Calculated properties

| compound | symmetry | theory | remark | average volume per atom [Å³ per atom] |
|---|---|---|---|---|
| Sc5S2 | C2/c, No. 15 | DFT (PBEsol) | - | 19 |
| HgMg2Zn2SeTe4 | Cm | DFT (PBEsol) | - | 30 |
| BaSrCu6O8 | Immm, No. 71 | DFT (PBEsol) | doubtful | 14 |
| Ta3MnRu2 | P4/mmm | DFT (PBEsol) | - | 15 |